TeAsBr in P3m1 | LDA | elastic stiffness coefficient c13: 19.86 GPa | elastic stiffness coefficient c33: 41.74 GPa | elastic stiffness coefficient c44: 18.28 GPa | νH: 0.249
Cs₂LiTlCl₆ in Fm3̄m, (001) in-plane biaxial strain of +0.5% | r2SCAN | density ρ: 4.005 g cm⁻³ | mean nearest-neighbor separation: 2.819 angstrom | distance from lithium to the closest atom in its first coordination shell: 2.587 angstrom | longest Li bond length in the first coordination shell: 2.637 angstrom | out-of-plane strain ε⊥ for the (001) orientation: -0.469 %
Ca₂PtH₄ in I4/mmm | PBEsol | elastic stiffness coefficient c33: 121.6 GPa | elastic stiffness coefficient c44: 36.15 GPa | νH: 0.233 | isotropic aggregate VP: 4.410 km s⁻¹ | aggregate shear-wave velocity VS: 2.601 km s⁻¹ | θD from elastic constants: 378.0 K
Ba₂Zn₂AsSbF₂ in P4mm | PBEsol | heat of formation: -1.85 eV atom⁻¹
CsZnInCl₆ in P312 | PET-OMAD-S (machine-learned potential) | elastic stiffness coefficient c44: 6.65 GPa | νH: 0.325 | isotropic aggregate VP: 2.998 km s⁻¹ | aggregate shear-wave velocity VS: 1.526 km s⁻¹ | θD from elastic constants: 162.2 K
W₃Mo₃Al₂C₄ in P3̄m1 | PBEsol | heat of formation: -0.01 eV atom⁻¹
SrPd₂Pt₂Ag in Imm2 | r2SCAN | density ρ: 11.97 g cm⁻³ | mean nearest-neighbor separation: 2.839 angstrom | unit-cell edge length a: 5.364 angstrom | b-axis length: 5.409 angstrom | c lattice constant: 7.633 angstrom | mean Pd–neighbor distance (6 nearest neighbors): 2.699 angstrom
hafnon (HfSiO₄) | r2SCAN | theoretical E_gap: 6.00 eV [expt.: HfSiO4 (amorphous): band gap 6.0 eV]
CrPt₂Pd in P4/mmm | r2SCAN | density of electronic states g(E) within roughly 0.4 eV on either side of the Fermi level: 1.151 states/eV per atom | spin polarization around the Fermi energy: 42.70 % | Γ-point frequency of the computational cell's topmost phonon branch: 232.9 cm-1 | largest local spin magnetic moment μ_spin: 3.245 Bohr magnetons
Zr₂N₂Se in P3̄m1 | PBEsol | cell volume per atom: 15.0 Å³ per atom
Ba₃Ti₂S₇ in I4/mmm, P = 2 GPa | optB88-vdW | theoretical E_gap: 0.00 eV
TaV₂C₃ in P6̄m2 | PBEsol+SOC | density of electronic states g(E) within roughly 0.4 eV on either side of the Fermi level: 0.770 states/eV per atom | largest local spin magnetic moment μ_spin: 0.539 Bohr magnetons | magnitude of the largest atomic orbital magnetic moment: 0.019 Bohr magnetons
Zr6In2N in Fm-3m | PET-OMAD-S (machine-learned potential) | Voigt–Reuss–Hill shear modulus: 41.84 GPa | VRH Young's modulus: 111.9 GPa | elastic stiffness coefficient c11: 152.9 GPa | elastic stiffness coefficient c12: 94.76 GPa | elastic stiffness coefficient c44: 53.39 GPa | νH: 0.337
Pb₂Sn₂SeTe₃ in R3m, (0001) in-plane biaxial strain of +1% | rev-vdW-DF2 | cell volume per atom: 32.3 Å³ per atom
MgSc₂HfN₄ in P2/m, under uniaxial strain of +3% in the [100] direction | PET-OMAD-S (machine-learned potential) | cell volume per atom: 11.3 Å³ per atom
Heusler TiCo₂Al | SevenNet-l3i5 (machine-learned potential) | cell volume per atom: 12.4 Å³ per atom
La2FeAlO6 in I4/m | optB86b-vdW+SOC (remark: not the ground state) | largest local spin magnetic moment μ_spin: 2.253 Bohr magnetons | magnitude of the largest atomic orbital magnetic moment: 0.187 Bohr magnetons
LuAu₂GaS₄ in I4̄ | HSE06 | heat of formation: -0.80 eV atom⁻¹
AgBr₃ in R3̄m | r2SCAN | heat of formation: -0.36 eV atom⁻¹
CdGe₄Te₅ in I4/mmm, with the lattice vectors of CdSn₄Te₅ | PET-OMat-S (machine-learned potential) (remark: without LO-TO splitting) | highest optical phonon frequency at Γ: 155 cm-1
HfPbO₄ in Pmmm | LDA | heat of formation: -2.55 eV atom⁻¹
AgTlSe₂O₈ in C2/m | PBEsol | cell volume per atom: 15.2 Å³ per atom
RuCu7 in Fm-3m | HLE17 | density of electronic states g(E) within roughly 0.2 eV on either side of the Fermi level: 0.446 states/eV per atom
RbCsAu₄P₂ in I4̄m2 | r2SCAN | relative permittivity εr (electronic contribution, averaged over directions): 7.936 | isotropically averaged refractive index n(λ → ∞): 2.817
NiAlH₆ in R3̄ | r2SCAN | elastic stiffness coefficient c33: 114.4 GPa | elastic stiffness coefficient c44: 39.19 GPa | νH: 0.078 | isotropic aggregate VP: 5.749 km s⁻¹ | aggregate shear-wave velocity VS: 3.889 km s⁻¹ | θD from elastic constants: 637.4 K
Cd5MgS4Te2 in Pmm2 | PBEsol | heat of formation: -0.63 eV atom⁻¹
TlTeS in P1 | r2SCAN+SOC | heat of formation: -0.19 eV atom⁻¹
RbCsI₂S₆ in Pm | TASK | conduction-band effective mass: 0.59 m_0
Rh₂ZnMg in P4/mmm | r2SCAN | density of electronic states g(E) within roughly 0.2 eV on either side of the Fermi level: 0.573 states/eV per atom | average vF: 5.570 10⁵ m/s | isotropically averaged Drude plasma energy: 6.734 eV | free-carrier plasma energy in the ab plane: 6.978 eV | Drude plasma energy ħω_p along the c axis: 6.215 eV | (ρλ)_avg over directions: 8.004 10⁻¹⁶ Ω m²
Hf₃Te₂ in I4/mmm, under uniaxial strain of +4.5% in the [100] direction | r2SCAN+D3(BJ) (remark: without LO-TO splitting) | highest optical phonon frequency at Γ: 177 cm-1
KLiRbIrH6 in F-43m | HSE06 | conduction-band effective mass: 0.55 m_0
Pd3Ag in Pm-3m, -2.25% biaxial strain in the (001) plane | MN12-SX (remark: doubtful) | average vF: 6.413 10⁵ m/s